Simulation summary

compound; space group; case; method; a-axis lattice constant [Å]; lattice parameter b [Å]; cell length c [Å]; average distance from the dopant site to its 13 nearest neighbors [Å]; ΔV/V (per-atom volumes) [%]
ordered CoGe0.5Si0.5; No. 4; Sb replacing Si (Sb_Si) (next to 7 Co, 5 Ge and 1 Si), doped with 12.5% antimony; r²SCAN; 4.516; 4.521; 9.074; 2.681; 2.905